Task: estimate the r2SCAN+rVV10 result for the (001) facet of As2S5 (Fdd2, No. 43) (remark: may be polar).
Answer: γ_surf 0.29 J/m^2

Q: What does r2SCAN give for the (103) facet of Li2HgGeSe4 (I-42m, No. 121)?
A: The γ_surf is 0.41 J/m^2.

Task: estimate the r2SCAN result for the (310) facet of Cu3Ni4ZrO12 (Im-3, No. 204).
Answer: γ_surf 1.56 J/m^2

Q: What does r2SCAN+rVV10 give for the (110) facet of RbPb2F5 (I4/mcm, No. 140)?
A: The γ_surf is 0.20 J/m^2.